Simulation summary

κ-Hf9Mo4Ni by r²SCAN → E_f -0.18 eV atom⁻¹
Pt5IrO8 [P-4m2] by r²SCAN → E_f -0.58 eV atom⁻¹
hexagonal CsHgP [P63/mmc, no. 194] by r2SCAN+rVV10 → E_f -0.39 eV atom⁻¹
cubic TmMgAg4 [F-43m, no. 216] by r²SCAN → E_f -0.19 eV atom⁻¹
hexagonal VSeS [P63mc, no. 186] by r2SCAN+rVV10 → E_f -0.95 eV atom⁻¹
orthorhombic YNb3O6 [Immm, no. 71] by r²SCAN → E_f -2.90 eV atom⁻¹
CuCd(OH)4 [P21] by r2SCAN+rVV10 → E_f -1.04 eV atom⁻¹
orthorhombic Y7Rh5Te8 [Amm2, no. 38] by r2SCAN+rVV10 → E_f -1.34 eV atom⁻¹
hexagonal LuAgSn [P63mc, no. 186] by r²SCAN → E_f -0.55 eV atom⁻¹
trigonal TlCuRe2O8 [P-3m1, no. 164] by r2SCAN+rVV10 → E_f -1.51 eV atom⁻¹
monoclinic NaMnAsO4 [Pc, no. 7] by r2SCAN+U → E_f -1.86 eV atom⁻¹
monoclinic Rb2AgAuBr6 [C2/m, no. 12] by r2SCAN+rVV10 → E_f -0.99 eV atom⁻¹
MgI2 [I-42d], no spin by r²SCAN → E_f -1.18 eV atom⁻¹ [expt.: MgI2 (P-3m1): formation enthalpy -359.8 kJ/mol (298 K)]
Zr4Ga2As3S3 [Cmm2] by GGA-PBE → E_f -1.11 eV atom⁻¹
hexagonal PaUMo2B6 [P-6m2, no. 187] by GGA-PBE → E_f -0.52 eV atom⁻¹
Ba2MnRu3As4 [P4/nmm] by r²SCAN → E_f -0.86 eV atom⁻¹
tetragonal CsAgCl2 [P4/nmm, no. 129] by HSEsol → E_f -1.38 eV atom⁻¹
triclinic LuMoO4(OH) [P-1, no. 2] by r²SCAN → E_f -2.56 eV atom⁻¹
orthorhombic lithium aluminium hydride [Pnc2, no. 30] by r²SCAN → E_f -0.22 eV atom⁻¹ [expt.: LiAlH4 (monoclinic, P21/c): formation enthalpy -117 kJ/mol (298.15 K)]
hexagonal Ni6Ge2Si [P-62m, no. 189], nonmagnetic calculation by r²SCAN → E_f -0.36 eV atom⁻¹
triclinic Li4Ni3W2O11 [P1, no. 1] by r2SCAN+U → E_f -1.97 eV atom⁻¹
rhombohedral NiCoAl2O6 [R3, no. 146] by r2SCAN+U → E_f -2.20 eV atom⁻¹
AuIn2 [R-3m] by GGA-PBE → E_f -0.14 eV atom⁻¹ [expt.: AuIn2 (Fm-3m): formation enthalpy -18 kcal/mol, or -0.26 eV/atom (298.15 K)]
cubic NaCaP [F-43m, no. 216] by r2SCAN+rVV10 → E_f -0.99 eV atom⁻¹